Calculated properties

| formula | symmetry | system | theory | remark | result |
|---|---|---|---|---|---|
| triclinic In₃GaSe₃S₃ | P1, No. 1 | - | rVV10 | doubtful: it includes the strain energy of another functional's geometry | enthalpy of mixing ΔH_mix from the R3 end members In₃GaS₆ and In₃GaSe₆ 4.147 meV per atom |
| tetragonal ZrTiC₂ | P4/mmm, No. 123 | neutral zirconium-on-titanium antisite, 32-atom simulation cell | PBE | - | electronic DOS in a window of about ±0.4 eV centered on the Fermi energy 0.163 states/eV per atom |